sodium lithium carbonate (NaLiCO3) in #189, Cl_O defect (5-fold site), site fraction 1/18 | HSEsol | theoretical maximum gap around the Fermi energy 3.128 eV | theoretical energy gap between occupied and unoccupied states 3.128 eV | net spin magnetic moment per cell 1 Bohr magnetons | highest spin magnetic moment among all atomic sites 0.291 Bohr magnetons
InGa4Al3As8 in #6, Cd_Ga defect (site 4 of 4), site fraction 1/16 | HSE06 | theoretical maximum gap around the Fermi energy 1.487 eV | theoretical energy gap between occupied and unoccupied states 0.000 eV